crystal & space group & system & theory & remark & formation energy [eV] \\
\hline
monoclinic BiMnS$_2$Br & C2/m, #12 & neutral Bi on the S site (3-fold site), relative to the pure elements, supercell of 30 atoms & PET-OMat-S (machine-learned potential) & not the ground state & 1.86 \\
hexagonal V$_2$ScB$_6$ & P6/mmm, #191 & neutral Sc on the vanadium site, relative to the pure elements, supercell of 27 atoms & SevenNet-l3i5 (machine-learned potential) & - & -0.24 \\
monoclinic Pt$_2$VMoSe$_8$ & P2, #3 & neutral Se vacancy (site 2 of 4), relative to the pure elements, supercell of 24 atoms & BEEF-vdW & doubtful: it includes the strain energy of another functional's geometry & 0.63 \\
triclinic ordered Sn$_{0.0625}$Ge$_{0.6875}$Si$_{0.25}$ & P1, #1 & neutral Si vacancy (site 2 of 4), relative to the pure elements, supercell of 32 atoms & HSE & doubtful: it includes the strain energy of another functional's geometry & 3.30 \\
MgZn7O8 & C2 & neutral Zn vacancy (site 1 of 4), 32-atom cell, from the pure elements & WC & doubtful: it includes the strain energy of another functional's geometry & 6.21 \\
tetragonal ordered Cs$_{0.75}$Rb$_{0.25}$Br & I4/mmm, #139 & neutral O interstitial defect, relative to the pure elements, supercell of 32 atoms & r2SCAN+rVV10 & - & 1.13 \\
RhPtGa4 & P4/mmm & neutral Rh vacancy, 48-atom cell, from the pure elements & MACE-MPA-0 (machine-learned potential) & - & 1.57 \\
MoCoPt14 & P4/mmm & neutral Pt vacancy (site 3 of 5), 32-atom cell, from the pure elements & optPBE-vdW & doubtful: it includes the strain energy of another functional's geometry & 1.24 \\
tetragonal ZnCu$_3$Au$_{12}$ & P4/mmm, #123 & neutral Cu vacancy (site 2 of 2), relative to the pure elements, supercell of 32 atoms & GGA-PBEsol & - & 0.40 \\
monoclinic Al$_4$Cu$_4$Mo$_3$ & Cm, #8 & neutral Al on the Mo site (site 3 of 3), relative to the pure elements, supercell of 33 atoms & HSE & doubtful: it includes the strain energy of another functional's geometry & -0.45 \\
hexagonal Al$_5$Ba$_3$ & P6$_3$/mmc, #194 & neutral Al vacancy (10-fold site), Al-rich environment, 32 atoms per supercell & r²SCAN & - & 1.69 \\
monoclinic Ga$_3$Cu$_2$Zr$_2$ & P2$_1$/m, #11 & neutral Ga vacancy (3-fold site), relative to the pure elements, supercell of 28 atoms & HSE & doubtful: it includes the strain energy of another functional's geometry & 2.19 \\
monoclinic AlGa$_2$In$_4$P$_7$ & Cm, #8 & neutral In self-interstitial, relative to the pure elements, supercell of 42 atoms & r2SCAN+rVV10 & doubtful & 4.38 \\
HgZnTe2 & P1 & neutral Te vacancy (site 6 of 6), 24-atom cell, from the pure elements & r²SCAN & - & 1.29 \\
tetragonal Ir$_4$Y$_2$Ge$_3$Si & P-4m2, #115 & neutral Ir vacancy (site 3 of 3), relative to the pure elements, supercell of 30 atoms & GGA-PBEsol & - & 1.40 \\
Nb14WRh & Cmmm & neutral Nb vacancy (site 4 of 6), 32-atom cell, from the pure elements & BEEF-vdW & doubtful: it includes the strain energy of another functional's geometry & 3.26 \\